DFT results

Calculations on monoclinic GaSr<sub>2</sub>SbP(010) surface (P2<sub>1</sub>/m, #11) (8.8 Å slab) with DFT-r2SCAN yield a surface energy of 0.53 J/m². Calculations on a nanosheet of triclinic AsNbO<sub>4</sub> (P-1, #2) (2 ML) with rVV10 yield an electron effective mass of 3.11 m_e. Calculations on rhombohedral Cr<sub>3</sub>Ta<sub>4</sub>C<sub>7</sub> (R3, #146) with DFT-PBEsol yield a formation energy from the elements of -0.30 eV atom⁻¹. With vdW-DF3-opt2, we obtain for a neutral vacant S site (site 1 of 3) in monoclinic ordered Mg<sub>0.4</sub>Cd<sub>0.6</sub>S<sub>0.6</sub>Te<sub>0.4</sub> (Cm, #8) (cell size N<sub>atoms</sub> = 30) a computed largest eigenvalue gap in the neighborhood of the Fermi level of 0.407 eV and a computed energy separation between the highest filled and lowest empty states of 0.407 eV.